Simulation summary

- γ-copper monoiodide, Se atom occupying an I lattice site, 1/16 substitution: DFT (PBE) substitutional energy 0.13 eV
- ordered In₀.₈Ga₀.₂P in R3m, (112̄0) face, film thickness 8.2 Å: r2SCAN+D3(BJ)-ATM specific surface energy 0.80 J m-2
- hafnium(III) nitride in P6₃/mmc, (101̄0) face, film thickness 10.8 Å: DFT (PBEsol) specific surface energy 2.44 J m-2
- beta-Ge3N4 in P63/m, In substituting for Ge, 1 in 12: PBEsol+D3(BJ) (remark: doubtful: it includes the strain energy of another functional's geometry) substitutional energy 2.66 eV
- NbWTe₄ in P6̄m2, neutral interstitial W, 24-atom supercell, elemental reference states: BLYP (remark: doubtful: it includes the strain energy of another functional's geometry) ΔEf 3.35 eV
- TaNbAsP in Imm2, (010) face, film thickness 3.4 Å: DFT (PBEsol) specific surface energy 2.11 J m-2
- SnGe₄C in P3m1, In atom occupying a Sn lattice site, 1/4 substitution: DFT (PBEsol) substitutional energy -0.07 eV
- CuZn in R3̄m, (112̄0) face, film thickness 7.9 Å: r2SCAN meta-GGA work function φ 4.14 eV
- ordered Si₀.₅Ge₀.₅ in P3m1: DFT-LDA calculated lowest direct band-gap energy E_dir 0.644 eV
- InGa₂Al₃N₆ in P3m1, neutral interstitial In, supercell of 36 atoms: DFT (PBEsol) largest displacement of a host atom 1.576 Å
- SnSiO4 in C2221, N substituting for O (site 1 of 2), 1 in 16: DFT (PBEsol) calculated widest DOS gap near the Fermi level EF 1.639 eV, calculated highest occupied to lowest unoccupied eigenvalue gap 1.028 eV
- SiPCl in P1, Te atom occupying a Cl lattice site, 1/10 substitution: MACE-MPA-0 (machine-learned potential) (remark: doubtful: it includes the strain energy of another functional's geometry) substitutional energy 1.35 eV
- Bi₄Se₄IBr₃ in Pm: PET-OMAD-S (machine-learned potential) (remark: doubtful: the cell and its end members may not have kept one structure) mixing enthalpy with respect to Pnma BiSeI and Pnma BiSeBr 2.529 meV per atom
- Ga₂NP in R3m: DFT (PBEsol) a 3.509 Å, c-axis length 17.49 Å
- CoPdNi, (11-20) film, ca. 8 Å thick, outermost palladium exchanged for iron: r2SCAN meta-GGA magnetic moment 1.32 μ_B/atom
- rock-salt potassium fluoride, (110) face, film thickness 20.6 Å: DFT (PBEsol) ionization energy 5.64 eV [experiment: KF (Fm-3m): ionisation energy = 10.44 eV (photoelectric threshold)]